Q: What does r2SCAN+rVV10 give for a lone F atom on freestanding monolayer h-BN hosting a 21.8° tilt boundary of 5–7 rings with homonuclear N–N bonds (arriving from the upper side, at its landing site on the relaxed, face-asymmetric defect)?
A: The harmonic wavenumber ν̃ of the highest-frequency guest mode (rigid membrane) is 607 cm⁻¹, the guest harmonic frequency ω (mode 2 in descending order, sheet held rigid) is 268 cm⁻¹ and the 3rd highest harmonic normal-mode frequency of the guest with all host atoms frozen is 253 cm⁻¹.